DFT results

IrMnRhSn in No. 47, lattice parameters set to MnCoIrSn values | PBEsol+DMFT | largest paramagnetic-state d-shell local moment at long times: 3.669 μ_B | largest instantaneous d-shell moment m$_{inst}$: 3.808 μ_B
Ga$_{2}$MnNi$_{3}$ in No. 164, (0001)-plane biaxial strain: +1.5% | PBEsol+DMFT | largest paramagnetic-state d-shell local moment at long times: 3.554 μ_B | largest instantaneous d-shell moment m$_{inst}$: 3.704 μ_B
Mo$_{4}$Ta$_{2}$W$_{3}$ in No. 164 | PBEsol+DMFT | largest paramagnetic-state d-shell local moment at long times: 0.034 μ_B | largest instantaneous d-shell moment m$_{inst}$: 1.717 μ_B | quasiparticle mass renormalisation: 1.040
GeMn$_{3}$ in No. 225 | PBEsol+DMFT | largest paramagnetic-state d-shell local moment at long times: 3.358 μ_B | largest instantaneous d-shell moment m$_{inst}$: 3.557 μ_B
CMo$_{2}$Zn in No. 187 | PBEsol+DMFT | largest paramagnetic-state d-shell local moment at long times: 0.064 μ_B | largest instantaneous d-shell moment m$_{inst}$: 1.757 μ_B | quasiparticle mass renormalisation: 1.103
CrMn2Ni in Fm-3m | PBEsol+DMFT | largest paramagnetic-state d-shell local moment at long times: 3.853 μ_B | largest instantaneous d-shell moment m$_{inst}$: 4.035 μ_B
NiPbO3 in R-3 | PBEsol+DMFT | largest paramagnetic-state d-shell local moment at long times: 0.040 μ_B | largest instantaneous d-shell moment m$_{inst}$: 1.184 μ_B
Ni$_{2}$V in No. 63 | PBEsol+DMFT | largest paramagnetic-state d-shell local moment at long times: 0.444 μ_B | largest instantaneous d-shell moment m$_{inst}$: 1.933 μ_B | quasiparticle mass renormalisation: 1.551
Co$_{2}$PtTi in No. 123, (001)-plane biaxial strain: -0.75% | PBEsol+DMFT | largest paramagnetic-state d-shell local moment at long times: 0.436 μ_B | largest instantaneous d-shell moment m$_{inst}$: 1.595 μ_B | quasiparticle mass renormalisation: 1.727
Mo$_{2}$O$_{8}$W in No. 164 | PBEsol+DMFT | largest paramagnetic-state d-shell local moment at long times: 0.080 μ_B | largest instantaneous d-shell moment m$_{inst}$: 1.592 μ_B | quasiparticle mass renormalisation: 1.074
D019 Co$_{3}$Mo in No. 194 | PBEsol+DMFT | largest paramagnetic-state d-shell local moment at long times: 0.260 μ_B | largest instantaneous d-shell moment m$_{inst}$: 1.770 μ_B | quasiparticle mass renormalisation: 1.566
Mo$_{2}$N$_{4}$TaW in No. 164 | PBEsol+DMFT | largest paramagnetic-state d-shell local moment at long times: 0.064 μ_B | largest instantaneous d-shell moment m$_{inst}$: 1.675 μ_B | quasiparticle mass renormalisation: 1.051
RhPb2 in Fm-3m | PBEsol+DMFT | largest paramagnetic-state d-shell local moment at long times: 0.028 μ_B | largest instantaneous d-shell moment m$_{inst}$: 1.130 μ_B | quasiparticle mass renormalisation: 1.062
YMnRuP2 in I-4m2 | PBEsol+DMFT | largest paramagnetic-state d-shell local moment at long times: 0.379 μ_B | largest instantaneous d-shell moment m$_{inst}$: 1.923 μ_B | quasiparticle mass renormalisation: 1.300
N$_{2}$NbTa$_{3}$ in No. 156 | PBEsol+DMFT | largest paramagnetic-state d-shell local moment at long times: 0.000 μ_B | largest instantaneous d-shell moment m$_{inst}$: 1.679 μ_B | quasiparticle mass renormalisation: 1.026
AgHfRuY in No. 99 | PBEsol+DMFT | largest paramagnetic-state d-shell local moment at long times: 0.062 μ_B | largest instantaneous d-shell moment m$_{inst}$: 1.464 μ_B | quasiparticle mass renormalisation: 1.030
SiTe$_{8}$V$_{4}$ in No. 216 | PBEsol+DMFT | largest paramagnetic-state d-shell local moment at long times: 1.163 μ_B | largest instantaneous d-shell moment m$_{inst}$: 2.201 μ_B | quasiparticle mass renormalisation: 2.572
CsCl-type AlFe | PBEsol+DMFT | largest paramagnetic-state d-shell local moment at long times: 0.579 μ_B | largest instantaneous d-shell moment m$_{inst}$: 1.730 μ_B | quasiparticle mass renormalisation: 1.712
VSi in P213, on the lattice of WSi | PBEsol+DMFT | largest paramagnetic-state d-shell local moment at long times: 0.203 μ_B | largest instantaneous d-shell moment m$_{inst}$: 1.913 μ_B | quasiparticle mass renormalisation: 1.297
MgTi$_{2}$ in No. 139 | PBEsol+DMFT | largest paramagnetic-state d-shell local moment at long times: 0.122 μ_B | largest instantaneous d-shell moment m$_{inst}$: 1.704 μ_B | quasiparticle mass renormalisation: 1.201
Ni$_{2}$P$_{2}$Sm in No. 69, +3% (001) biaxial strain, out-of-plane dimension fixed | PBEsol+DMFT | largest paramagnetic-state d-shell local moment at long times: 0.031 μ_B | largest instantaneous d-shell moment m$_{inst}$: 0.978 μ_B | quasiparticle mass renormalisation: 1.175
AgCoTi$_{4}$ in No. 123 | PBEsol+DMFT | largest paramagnetic-state d-shell local moment at long times: 0.352 μ_B | largest instantaneous d-shell moment m$_{inst}$: 1.686 μ_B | quasiparticle mass renormalisation: 1.363
Co2AlSi in P4/mmm | PBEsol+DMFT | largest paramagnetic-state d-shell local moment at long times: 0.300 μ_B | largest instantaneous d-shell moment m$_{inst}$: 1.321 μ_B | quasiparticle mass renormalisation: 1.582
CoSi in No. 62 | PBEsol+DMFT | largest paramagnetic-state d-shell local moment at long times: 0.184 μ_B | largest instantaneous d-shell moment m$_{inst}$: 1.337 μ_B | quasiparticle mass renormalisation: 1.433
Mn3Ga in Fm-3m | PBEsol+DMFT (remark: not the ground state) | largest paramagnetic-state d-shell local moment at long times: 3.512 μ_B | largest instantaneous d-shell moment m$_{inst}$: 3.685 μ_B
CaNbP in P4/nmm, on the lattice of CaZrP | PBEsol+DMFT | largest paramagnetic-state d-shell local moment at long times: 0.123 μ_B | largest instantaneous d-shell moment m$_{inst}$: 1.717 μ_B | quasiparticle mass renormalisation: 1.064
CaMnRhP2 in I-4m2 | PBEsol+DMFT | largest paramagnetic-state d-shell local moment at long times: 0.418 μ_B | largest instantaneous d-shell moment m$_{inst}$: 1.971 μ_B | quasiparticle mass renormalisation: 1.357
Mg$_{6}$NbPb$_{3}$Ti$_{2}$ in No. 12 | PBEsol+DMFT | largest paramagnetic-state d-shell local moment at long times: 0.843 μ_B | largest instantaneous d-shell moment m$_{inst}$: 1.932 μ_B | quasiparticle mass renormalisation: 1.621
CSnV$_{2}$ in No. 166 | PBEsol+DMFT | largest paramagnetic-state d-shell local moment at long times: 0.255 μ_B | largest instantaneous d-shell moment m$_{inst}$: 1.826 μ_B | quasiparticle mass renormalisation: 1.263
GaMnO$_{3}$ in No. 194, lattice parameters set to NiGaO$_{3}$ values | PBEsol+DMFT | largest paramagnetic-state d-shell local moment at long times: 3.911 μ_B | largest instantaneous d-shell moment m$_{inst}$: 3.983 μ_B
D022 Al$_{3}$V in No. 139 | PBEsol+DMFT | largest paramagnetic-state d-shell local moment at long times: 0.199 μ_B | largest instantaneous d-shell moment m$_{inst}$: 1.847 μ_B | quasiparticle mass renormalisation: 1.257
BaSrLaRuO6 in R3, +1.5% uniaxial strain along [11-20] | PBEsol+DMFT (remark: not the ground state) | largest paramagnetic-state d-shell local moment at long times: 2.400 μ_B | largest instantaneous d-shell moment m$_{inst}$: 2.709 μ_B